Simulation summary

| formula | symmetry | system | theory | remark | formation energy per atom [eV/atom] |
|---|---|---|---|---|---|
| ThBrCl | No. 11 | isolated sheet, 1-layer | PET-MAD-S 1.6 (machine-learned potential) | doubtful: it includes the strain energy of another functional's geometry | -1.95 |
| Y2C3N6 | No. 12 | - | BLYP | - | -1.00 |
| W3SeS4Te | No. 8 | - | PET-OMat-S+D3(BJ) (machine-learned potential) | - | -0.73 |
| Zr3Ti3Sn2 | Pm | - | r²SCAN | - | -0.32 |
| RhIrLaAs2 | No. 129 | - | r²SCAN | - | -1.01 |
| NiFe2Mn | No. 156 | - | MACE-MPA-0 (machine-learned potential) | - | 0.06 |
| Co3Ir5Ru4 | No. 156 | - | r²SCAN | doubtful: it includes the strain energy of another functional's geometry | 0.10 |
| Lu4SiCCl4 | No. 10 | - | PBEsol+D3(BJ) | - | -1.58 |
| ZnZr2N | No. 63 | - | PBEsol | - | -1.15 |
| Mg3ZnHgSTe4 | Cm | - | r²SCAN | - | -0.80 |
| Cd3HgSe4 | Pmc21 | - | HSE06 | - | -0.65 |
| Bi2RhMg6 | No. 189 | - | r²SCAN | - | -0.30 |
| Pd3NbMg2 | No. 123 | - | PBEsol | - | -0.56 |
| V3Ta3Si2Ge | No. 174 | - | LDA | doubtful: it includes the strain energy of another functional's geometry | -0.50 |
| Li3NaS4 | No. 21 | - | PBEsol | - | -0.87 |
| RhMnBaAsP | No. 20 | - | PET-OMat-S (machine-learned potential) | - | -0.81 |
| Ti2Sn3SSe9 | Cm | - | SG4 | doubtful: it includes the strain energy of another functional's geometry | -0.60 |
| Ni4Rh5 | No. 139 | - | r²SCAN | doubtful | 0.03 |
| Ti3HfC2N2 | No. 99 | - | vdW-DF-C09 | doubtful: it includes the strain energy of another functional's geometry | -1.62 |
| Mg2Pd3Sn3 | P63/mcm | - | PBEsol | - | -0.51 |
| SnNi2SeS2 | C2/m | - | SevenNet-l3i5 (machine-learned potential) | - | -0.35 |
| ZnCa2NSb | No. 11 | - | MACE-MPA-0 (machine-learned potential) | - | -0.80 |
| Zr3TaW8 | P3m1 | - | r²SCAN | - | -0.07 |
| BiTi4N2S | No. 187 | - | PET-OMAD-S (machine-learned potential) | - | -1.41 |